{"compound": "Ta(HF)NF₃ on N-terminated ε-TaN(101̄1)", "method": "rev-vdW-DF2", "remark": "some starts fell apart, so it may be short-lived", "smallest bond length between Ta of the adsorbate and N of the surface [Å]": 2.02, "d_min(Ta_ads-Ta_surf) [Å]": 2.98, "smallest bond length between F of the adsorbate and Ta of the surface [Å]": 2.10, "smallest bond length between N of the adsorbate and Ta of the surface [Å]": 2.08, "longest Ta-F bond length in the adsorbate [Å]": 2.54, "F–H bond distance in the adsorbate [Å]": 0.95}